First-principles data

Task: estimate the r2SCAN+rVV10 result for the (100) Al1 Au1 Se2 surface (space group P42/m) (remark: may be polar).
Answer: surface formation energy 0.5 J m⁻²

Q: What does r2SCAN give for the (131) Cd2 Pd1 Y1 surface (space group Cmcm)?
A: The surface formation energy is 1.1 J m⁻².

Q: What does r2SCAN give for the (010) wurtz-stannite Ag2HgGeS4 surface (space group Pmn21)?
A: The surface formation energy is 0.2 J m⁻².

Q: What does r2SCAN give for the (10-12) B1 Be1 Zr1 surface (space group P-6m2)?
A: The surface formation energy is 2.8 J m⁻².

Task: estimate the r2SCAN result for the (111) surface of La2Pd5Cu5 (space group Cmmm).
Answer: surface formation energy 1.4 J m⁻²

Q: What does r2SCAN+rVV10 give for the (110) surface of CdAu2GeTeSe3 (space group Cm) (remark: perhaps lowered by a distortion)?
A: The surface formation energy is 0.3 J m⁻².

Q: What does r2SCAN+rVV10 give for the (211) surface of Hf3Ge (space group P42/n)?
A: The surface formation energy is 2.3 J m⁻².

Q: What does r2SCAN give for the (10-10) surface of Ti2TlC (space group P63/mmc)?
A: The surface formation energy is 1.8 J m⁻².

Q: What does r2SCAN give for the (001) Ag8 Al4 Pr1 surface (space group I4/mmm)?
A: The surface formation energy is 1.2 J m⁻².

Task: estimate the r2SCAN result for the (001) Ni1 Rb2 Se4 Ta1 surface (space group Fddd).
Answer: surface formation energy 0.1 J m⁻²

Task: estimate the r2SCAN result for the (101) F6 Ga2 Mn1 surface (space group Pnma).
Answer: surface formation energy 0.4 J m⁻²

Task: estimate the r2SCAN result for the (120) surface of AlSiCN (space group Pmc21).
Answer: surface formation energy 2.5 J m⁻²

Task: estimate the r2SCAN result for the (100) surface of Zn2PN3 (space group Cmc21).
Answer: surface formation energy 1.4 J m⁻²

Q: What does r2SCAN+rVV10 give for the (011) surface of Hg8Cd3WTe12 (space group P1) (remark: perhaps lowered by a distortion)?
A: The surface formation energy is 0.3 J m⁻².

Q: What does r2SCAN+rVV10 give for the (111) surface of KV2Te3 (space group P21/m)?
A: The surface formation energy is 0.7 J m⁻².

Task: estimate the r2SCAN result for the (11-20) Al3 Hf2 Ta2 surface (space group P6/mmm).
Answer: surface formation energy 2.1 J m⁻²

Q: What does r2SCAN give for the (100) surface of TiV4W (space group F-43m)?
A: The surface formation energy is 2.7 J m⁻².

Task: estimate the r2SCAN result for the (110) surface of Mo2O3 (space group P4/mbm).
Answer: surface formation energy 0.5 J m⁻²

Task: estimate the r2SCAN result for the (110) nickel orthotitanate surface (space group Fd-3m).
Answer: surface formation energy 1.5 J m⁻²

Q: What does r2SCAN give for the (210) Au1 In1 Zr1 surface (space group F-43m)?
A: The surface formation energy is 1.8 J m⁻².

Task: estimate the r2SCAN result for the (211) Ni1 Zn1 Zr4 surface (space group I422) (spin-unpolarized).
Answer: surface formation energy 1.7 J m⁻²

Q: What does r2SCAN give for the (110) surface of Ag3Sn2Ge3P6 (space group I-43m)?
A: The surface formation energy is 0.8 J m⁻².

Q: What does r2SCAN give for the (01-18) Al1 Sb1 Te1 Zn1 surface (space group R3m)?
A: The surface formation energy is 0.5 J m⁻².

Task: estimate the r2SCAN result for the (100) Ga2 O7 Ti2 surface (space group P21/c).
Answer: surface formation energy 0.8 J m⁻²

Q: What does r2SCAN+rVV10 give for the (112) Ag1 Cu1 Ge1 Hg1 Te4 surface (space group I-4)?
A: The surface formation energy is 0.5 J m⁻².

Task: estimate the r2SCAN result for the (0001) Ni5 O8 surface (space group R-3m).
Answer: surface formation energy 1.0 J m⁻²

Task: estimate the r2SCAN result for the (041) Al1 Ni2 Tb2 surface (space group Cmmm) (spin-unpolarized).
Answer: surface formation energy 1.3 J m⁻²

Q: What does r2SCAN give for the (0001) surface of InSnTe (space group R-3m)?
A: The surface formation energy is 0.0 J m⁻².

Q: What does r2SCAN give for the (110) Pd1 Pt7 surface (space group Fm-3m)?
A: The surface formation energy is 1.9 J m⁻².

Task: estimate the r2SCAN result for the (11-20) surface of Ba3MoN3 (space group R-3).
Answer: surface formation energy 0.5 J m⁻²

Task: estimate the r2SCAN+rVV10 result for the (102) Bi1 O2 Y2 surface (space group I4/mmm).
Answer: surface formation energy 1.0 J m⁻²

Task: estimate the r2SCAN result for the (001) surface of Ba7SrZn16O24 (space group Fmmm).
Answer: surface formation energy 1.0 J m⁻²